Compound; Space group; Case; Theory; Remark; Result
Mo₃Al; Pm3̄n, no. 223; C trapped at a vacancy of Mo, C coordinated by 4 Mo and 2 Al, vacancy formation energy included, C from CH₄ releasing H₂, removed Mo referenced to elemental Mo; PBEsol on rescaled r2SCAN geometries; not checked against measurements; "solution energy without ZPE correction 5.36 eV; solution energy E_sol with r²SCAN ZPE 4.78 eV"
a-La₂O₃; -; one He atom, most favorable site in one cell, center to nearest glass atom 2.63 Å before insertion, shortest contact after insertion 2.67 Å for He–O; r2SCAN+rVV10; "not checked against measurements; a learned potential made the glass; a structure isn't fully relaxed"; "incorporation energy relative to the isolated gas species (negative if bound) 0.09 eV; zero-point energy correction to the solution energy 0.04 eV"
IrAl; Pm-3m; Zr on Ir's site; optB86b-vdW on r2SCAN geometries; "not checked against measurements; a structure wasn't relaxed in its final electronic state; may not be converged with the cell's size"; solution energy of Zr relative to bulk Zr and bulk Ir 2.57 eV
MoN; Pnma, no. 62; Pd on the Mo site, chemical potentials bounded by the elemental phases or spontaneous vacancy formation, competing compounds not considered; r2SCAN; "not checked against measurements; the perfect host can distort, which makes this less sure"; "dissolution energy of Pd from bulk Pd (Mo-rich) 2.99 eV; dissolution energy of Pd from bulk Pd (N-rich) 1.97 eV"
RuSi; Pm3̄m, no. 221; Nb on the Si site, chemical potentials bounded by the elemental phases or spontaneous vacancy formation, competing compounds not considered; PBEsol on r2SCAN geometries; "not checked against measurements; may not be converged with the cell's size"; "dissolution energy of Nb from bulk Nb (Ru-rich) 0.38 eV; dissolution energy of Nb from bulk Nb (Si-rich) 1.30 eV"
RhAl; Pm3̄m, no. 221; Fe on the Al site, chemical potentials bounded by the elemental phases or spontaneous vacancy formation, competing compounds not considered; PBEsol on r2SCAN geometries; not checked against measurements; "dissolution energy of Fe from bulk Fe (Rh-rich) -0.14 eV; dissolution energy of Fe from bulk Fe (Al-rich) 1.80 eV"
interstitial In in amorphous Ta₇₅Si₂₅; -; relaxed from the largest voids, site-averaged; r2SCAN; "not checked against measurements; a learned potential made the glass"; solution energy relative to bulk In 2.59 eV
PtAl₂; Fm3̄m, no. 225; S trapped at a vacancy of Pt, S coordination: 8 Al, incl. E_f(V_Pt) vs. elemental Pt, S source: S₂ gas; PBEsol on rescaled r2SCAN geometries; not checked against measurements; "solution energy without ZPE correction 0.25 eV; solution energy E_sol with r²SCAN ZPE 0.26 eV"
NbB₂; P6/mmm, no. 191; In on the Nb site; RPBE on r2SCAN geometries; not checked against measurements; solution energy of In relative to bulk In and bulk Nb 5.48 eV
Ti₃SiC₂; P6₃/mmc, no. 194; Mg on the Si site; optB86b-vdW on r2SCAN geometries; not checked against measurements; solution energy of Mg relative to bulk Mg and bulk Si 1.51 eV
Ti2AlC; P63/mmc; Ar trapped at a vacancy of Ti, Ar next to 5 Ti and 7 Al, one Al atom moved from its own site to a site of Ti, including the vacancy's formation, Ar taken from Ar gas, removed Ti referred to the pure element; PBEsol on rescaled r2SCAN geometries; not checked against measurements; "solution energy without ZPE correction 6.22 eV; solution energy E_sol with r²SCAN ZPE 6.25 eV"
HfC; Fm-3m; Co on Hf's site; optB86b-vdW on r2SCAN geometries; not checked against measurements; solution energy of Co relative to bulk Co and bulk Hf 5.46 eV
Ni₃Si; Pm3̄m, no. 221; Cu on the Si site; RPBE on r2SCAN geometries; not checked against measurements; solution energy of Cu relative to bulk Cu and bulk Si 2.12 eV
TiAlN₂; I4₁/amd, no. 141; Rh on the Ti site, ordered phase of the alloy; optB86b-vdW on r2SCAN geometries; not checked against measurements; solution energy of Rh relative to bulk Rh and bulk Ti 5.15 eV
an extra Mn atom in amorphous Si2N2O; -; charge +1, Fermi level at mid-gap, mean over cells' lowest sites; r2SCAN; "not checked against measurements; a learned potential made the glass; the guest binds to a flaw of the glass in some cells"; "solution energy relative to bulk Mn 1.07 eV; solution energy (atomic Mn reference) -2.15 eV"
interstitial Ir in amorphous Nb₂O₅; -; total charge +3, EF halfway between the band edges, sample mean over cells with the metal at each cell's lowest-energy site; HSE06 on r2SCAN geometries; "not checked against measurements; a learned potential made the glass; the glass settled further in some cells"; solution energy (atomic Ir reference) -6.72 eV